Simulation summary

1. WMo3 [Fm-3m], (331) surface: r2SCAN meta-GGA work function 4.24 eV
2. Nb2CuAl3 [P4332], (210) surface: r2SCAN meta-GGA work function 4.18 eV
3. hexagonal Hf-Ti-Al compound HfTiAl [#194], (11-24) surface plane: GGA-PBEsol work function 3.87 eV
4. tetragonal Ta-Ir compound Ta<sub>4</sub>Ir<sub>5</sub> [#139], (211) surface plane: r2SCAN meta-GGA work function 4.28 eV
5. hcp Mg [P63/mmc], (20-21) surface: r2SCAN meta-GGA work function 3.74 eV; vs observed: Mg (P63/mmc): work function = 3.63 eV (contact potential)
6. Pm3Nb2N6 [I4/mmm], (100) surface: r2SCAN meta-GGA work function 2.54 eV
7. 4H-BaRhO3 [P63/mmc], (11-20) surface: r2SCAN meta-GGA work function 4.73 eV
8. orthorhombic Mg-Ag-Au compound MgAg<sub>2</sub>Au<sub>3</sub> [#65], (010) surface plane: r2SCAN meta-GGA work function 4.37 eV
9. tetragonal thorium germanide Th<sub>2</sub>Ge [#140], (310) surface plane: r2SCAN meta-GGA work function 3.34 eV
10. ZrAu [Cmcm], (010) surface: r2SCAN+rVV10 work function 3.54 eV
11. ZrPdSb [Pnma], (210) surface: r2SCAN meta-GGA work function 4.16 eV
12. tetragonal Hf-Pd compound Hf<sub>2</sub>Pd [#140], (312) surface plane: r2SCAN meta-GGA work function 3.95 eV
13. hexagonal hafnium copper antimonide Hf<sub>5</sub>CuSb<sub>3</sub> [#193], (0001) surface plane: r2SCAN meta-GGA work function 3.42 eV
14. orthorhombic Er-Ni-Al compound ErNiAl<sub>4</sub> [#63], (130) surface plane, no spin: r2SCAN meta-GGA work function 4.50 eV
15. RbHg2In4 [Cmmm], (010) surface: r2SCAN+rVV10 work function 2.24 eV
16. orthorhombic hafnium copper germanide Hf<sub>2</sub>CuGe<sub>4</sub> [#63], (101) surface plane: r2SCAN meta-GGA work function 4.29 eV